Simulation summary

Fe6GaMg (space group P4/mmm, No. 123) by HSE (remark: doubtful: it relaxed to a cell whose proportions differ from the given one's by over 8%) => density of states within about 0.2 eV of the Fermi level 0.364 states/eV per atom, spin polarisation near the Fermi level -35.84 %, largest spin moment on one atom 3.045 μB
NdTeF (space group P4/nmm, No. 129) by PBEsol+SOC => density of states within about 0.2 eV of the Fermi level 2.028 states/eV per atom, largest spin moment on one atom 2.974 μB, largest orbital moment on one atom, in size 2.633 μB
Pb3ZnSTe3 (space group R3m, No. 160) by r²SCAN => volume 38 Å³ per atom
FePt3Zn2 (space group P4/mmm) by GGA-PBEsol (remark: doubtful: the cell is unstable against strain in DFT) => elastic constant C11 177.6 GPa, elastic constant C12 244.6 GPa, elastic constant C13 170.1 GPa, elastic constant C33 319.7 GPa, elastic constant C44 86.98 GPa
Ag10Te4SeS (space group C2, No. 5), pressure: 1.5 GPa by r²SCAN => density of states within about 0.4 eV of the Fermi level 0.361 states/eV per atom
Al2Si2S5O (space group Cm, No. 8) by HSE => formation energy -1.1 eV per atom
K2PdHg2Cl8 (space group C2/m) by r²SCAN (remark: doubtful: it includes the strain energy of another functional's geometry) => formation energy -1.2 eV per atom
Zn2Hg2Se3S (space group Pm, No. 6) by r²SCAN => formation energy -0.5 eV per atom